| Formula | Symmetry | Functional | Result |
|---|---|---|---|
| Ag2TeSe2S | Cc | r2SCAN+rVV10 | mean Bader basin volume (Ag) 20.7 Å³; mean Bader basin volume (Te) 23.7 Å³; mean Bader basin volume (Se) 26.4 Å³; mean Bader basin volume (S) 24.0 Å³ |
| Mo2CoRh | Pmmm, orthorhombic | r2SCAN meta-GGA | mean Bader basin volume (Mo) 13.8 Å³; mean Bader basin volume (Co) 11.9 Å³; mean Bader basin volume (Rh) 15.9 Å³ |
| ScHf4Fe5 | P4/mmm, tetragonal | r2SCAN meta-GGA | mean Bader basin volume (Sc) 10.5 Å³; mean Bader basin volume (Hf) 13.5 Å³; mean Bader basin volume (Fe) 17.4 Å³ |
| NiIr2S4 | Fd-3m, cubic | r2SCAN meta-GGA | mean Bader basin volume (Ni) 13.7 Å³; mean Bader basin volume (Ir) 15.0 Å³; mean Bader basin volume (S) 18.2 Å³ |
| Lu13Ni6In | R-3m, rhombohedral | r2SCAN meta-GGA | mean Bader basin volume (Lu) 19.9 Å³; mean Bader basin volume (Ni) 23.7 Å³; mean Bader basin volume (In) 39.1 Å³ |
| Hf2CuIn | I4/mmm | r2SCAN meta-GGA | mean Bader basin volume (Hf) 18.7 Å³; mean Bader basin volume (Cu) 16.0 Å³; mean Bader basin volume (In) 22.1 Å³ |
| RbBa2V2F11 | I4/mmm, tetragonal | r2SCAN+U | mean Bader basin volume (Rb) 28.6 Å³; mean Bader basin volume (Ba) 22.6 Å³; mean Bader basin volume (V) 7.7 Å³; mean Bader basin volume (F) 15.1 Å³ |
| La2RhSn6 | Amm2 | r2SCAN meta-GGA | mean Bader basin volume (La) 24.1 Å³; mean Bader basin volume (Rh) 22.8 Å³; mean Bader basin volume (Sn) 29.3 Å³ |
| Ag4SiO4 | P42/n, tetragonal | r2SCAN meta-GGA | mean Bader basin volume (Ag) 19.0 Å³; mean Bader basin volume (Si) 2.8 Å³; mean Bader basin volume (O) 13.0 Å³ |
| MgTi2Ni3 | P4/mmm, tetragonal | r2SCAN meta-GGA | mean Bader basin volume (Mg) 6.1 Å³; mean Bader basin volume (Ti) 9.8 Å³; mean Bader basin volume (Ni) 19.1 Å³ |
| HfRhPdGa | I-4m2, tetragonal | r2SCAN meta-GGA | mean Bader basin volume (Hf) 12.5 Å³; mean Bader basin volume (Rh) 18.5 Å³; mean Bader basin volume (Pd) 17.6 Å³; mean Bader basin volume (Ga) 13.8 Å³ |
| In4Cl3F | Pmn21, orthorhombic | r2SCAN+rVV10 | mean Bader basin volume (In) 27.3 Å³; mean Bader basin volume (Cl) 29.8 Å³; mean Bader basin volume (F) 14.2 Å³ |
| BaYNiS3 | Cmcm, orthorhombic | r2SCAN meta-GGA | mean Bader basin volume (Ba) 25.9 Å³; mean Bader basin volume (Y) 14.1 Å³; mean Bader basin volume (Ni) 13.3 Å³; mean Bader basin volume (S) 28.1 Å³ |
| Y3Rh2Al9 | Immm, orthorhombic | r2SCAN meta-GGA | mean Bader basin volume (Y) 15.8 Å³; mean Bader basin volume (Rh) 28.3 Å³; mean Bader basin volume (Al) 16.8 Å³ |
| V3W(PO4)6 | P1 | r2SCAN+U | mean Bader basin volume (V) 6.7 Å³; mean Bader basin volume (W) 8.4 Å³; mean Bader basin volume (P) 2.8 Å³; mean Bader basin volume (O) 15.7 Å³ |
| Y2SnAs | Cmcm | r2SCAN+rVV10 | mean Bader basin volume (Y) 16.8 Å³; mean Bader basin volume (Sn) 34.7 Å³; mean Bader basin volume (As) 35.7 Å³ |